compound	symmetry	case	theory	calculated band gap [eV]
MnFe₂Ni₉	P3̄m1	under uniaxial strain of +3% in the [112̄0] direction	DFT (PBEsol)	0.00
Mg₂CdSn₅O₈	Pm	-	r²SCAN+D3(BJ)	0.27